Simulation summary

compound, space group, method, remark, result
Na4PbSi2Te6, C2, r²SCAN+rVV10, -, calculated lowest direct bandgap 2.09 eV; calculated electronic band gap Eg with SOC included 1.52 eV
K3NdV2O8, P21/m, r²SCAN, elastically unstable, elastic constant C44 -2.6 GPa; elastic constant C55 22.5 GPa; elastic constant C66 17.9 GPa; elastic constant C15 2.5 GPa; elastic constant C25 1.0 GPa; elastic constant C35 -1.9 GPa
Mn3Co5, Cmmm, r²SCAN, -, K0 193 GPa
Rb2CeAcSe4, P2/m, r²SCAN+rVV10, -, average Bader volume of Rb 29.4 Å³; average Bader volume of Ce 22.0 Å³; average Bader volume of Ac 26.0 Å³; average Bader volume of Se 42.2 Å³
ZnHfN2, P3m1, GW (G0W0@r²SCAN), -, calculated band-gap energy 3.4 eV
GeTa2O6, Cc, r²SCAN, -, me* at 4° from the ab-plane normal 1.5 m_0; electron effective mass me* along the b direction 2.5 m_0; effective mass mn* for electrons 4° away from the a axis 7.2 m_0
TaBr5, C2/m, r²SCAN+rVV10 shifted to the HSE06 gap, -, index of refraction for b-polarized light (589 nm) 2.32; refractive index at 589 nm for light polarized at 38° to a 2.47; principal refractive index at 589 nm (axis inclined 38° to c) 2.51
PON, Cc, r²SCAN, -, mean atomic volume 11 Å^3/atom
C11H11ClN4O2, Cc, HSE, -, calculated lowest direct bandgap 4.10 eV; calculated electronic band gap Eg with SOC included 4.09 eV
Y5Pt2As, I4/mcm, r²SCAN, -, As-site Vzz 0.16 ×10²¹ V/m²; EFG asymmetry parameter η at the As site 0.00; abs(CQ) for As 1.22 MHz; highest pure quadrupole resonance frequency of arsenic 0.611 MHz
LaNi2, I41/amd, r²SCAN, -, abs(CQ) for Ni 4.75 MHz; highest pure quadrupole resonance frequency of nickel 2.38 MHz
Am3NbO6, P21/c, r²SCAN, -, number of electrons in occupied 6d states per Am atom 1.0; centre of gravity of the occupied Am 6d states with respect to the top of the valence band -5.32 eV; number of electrons in occupied 5f states per Am atom 6.6; centre of gravity of the occupied Am 5f states with respect to the top of the valence band -0.44 eV; number of electrons in occupied 4d states per Nb atom 2.6; centre of gravity of the occupied Nb 4d states with respect to the top of the valence band -6.18 eV
FePd5Pt6, Cmmm, r²SCAN, -, average Bader volume of Fe 9.6 Å³; average Bader volume of Pd 14.1 Å³; average Bader volume of Pt 16.5 Å³
Rb2PdCl2F4, I4/mmm, r²SCAN, -, average partial charge on rubidium by Bader partitioning 0.91 e; average partial charge on palladium by Bader partitioning 1.58 e; average partial charge on chlorine by Bader partitioning -0.43 e; average partial charge on fluorine by Bader partitioning -0.63 e
Sr2Mn2P2N, C2/m, r²SCAN, -, abs(CQ) for Mn 42.5 MHz; highest pure quadrupole resonance frequency of manganese 12.1 MHz; P-site Vzz -1.40 ×10²¹ V/m²; EFG asymmetry parameter η at the P site 0.08; N-site Vzz -1.06 ×10²¹ V/m²; EFG asymmetry parameter η at the N site 0.40
LaPt2Zn4, P42/mnm, r²SCAN, -, reflectance (λ = 450 nm) 50 %; reflectance (λ = 550 nm) 53 %; reflectance (λ = 633 nm) 62 %; reflectance (λ = 650 nm) 62 %